Simulation summary

Cu3 Mg2 Zn1 (P63/mmc, #194) / r2SCAN / Vzz(Mg): -0.34 ×10²¹ V/m² / EFG asymmetry parameter η at the Mg site: 0.00 / unsigned quadrupole coupling constant (QCC) of Mg: 1.62 MHz / highest pure quadrupole resonance frequency of magnesium: 0.487 MHz / Vzz(Cu): -4.75 ×10²¹ V/m² / EFG asymmetry parameter η at the Cu site: 0.52
Ag3 As2 Mg1 O8 (P1, #1) / HSE06 / calculated minimum direct energy gap: 1.32 eV
Sc1 Y2 Zn6 (P6/mmm, #191) / r2SCAN / width of the hyperbolic frequency range: 0.00 eV / mean interband ε″ (800–2500 nm): 26
Cr1 Mn1 O6 W1 (P-1, #2) / r2SCAN+U / conduction-band density-of-states effective mass: 6.9 m_e / effective density of states at the conduction band edge at 300 K: 4.6e+20 cm^-3 / gap to the next-higher conduction band in the same spin channel: 0.03 eV / hole mass: 8.2 m_e / hole DOS effective mass: 9.0 m_e / effective density of states in the valence band at 300 K: 6.8e+20 cm^-3
Hf2 Mo1 Zn1 (P4/mmm, #123) / r2SCAN / mean interband ε″ (800–2500 nm): 27
Ag1 Cr1 F2 O2 (P21/m, #11) / r2SCAN+U / max. atomic-sphere spin moment ms: 1.08 Bohr magnetons
RbAgRuCl6 (C2) / r2SCAN+rVV10 / Cl 3p orbital occupancy per atom: 5.4 / chlorine 3p band centre (filled states only, valence band top at zero): -2.98 eV
C16H12N2O5 (P-1, #2) / r2SCAN+SOC / electronic band gap at the r2SCAN+SOC level: 1.39 eV